First-principles data

[HSE06 (relaxed in HSE06)] single water molecule incorporated molecularly or as two hydroxyl groups in amorphous InGaZnO4 with a low density of 5.53 g cm⁻³, at a site beside a void where it rests at charge 0 as two hydroxyls, with O bonded to Ga at 1.87 Å, Zn at 1.94 Å, and O bonded to Zn at 2.02 Å, Zn at 2.02 Å, In at 2.42 Å, Fermi level at the conduction band minimum, against water vapour (remark: a learned potential made the glass; not checked against measurements, and a related check on crystals missed; without dispersion; one site in one model; the glass itself moved as HSE06 relaxed it): formation energy in charge state 0 = -1.06 eV
[transition-state theory on r2SCAN+rVV10] α-cristobalite SiO2(101) at a surface fluorine density of 4.9 nm⁻², ligand transfer F* + SiCl(CH3)3 → Cl* + SiF(CH3)3, which hands Cl to a top Si atom (originally bonded to 3 O and 1 F), surface unit cell of 1.63 nm² (remark: this method missed its lab check on barriers): log10 of the rate per empty site in s⁻¹ for gas-phase reactant at 1 Torr crossing the barrier at 150 °C = -18.3, log10 of the rate per empty site in s⁻¹ for gas-phase reactant at 1 Torr crossing the barrier at 250 °C = -14.8, log10 of the rate per empty site in s⁻¹ for gas-phase reactant at 1 Torr crossing the barrier at 350 °C = -12.3, log10 of the rate constant (s⁻¹) from the adsorbed state at 150 °C = -11.6, log10 of the rate constant (s⁻¹) from the adsorbed state at 250 °C = -7.2, log10 of the rate constant (s⁻¹) from the adsorbed state at 350 °C = -4.2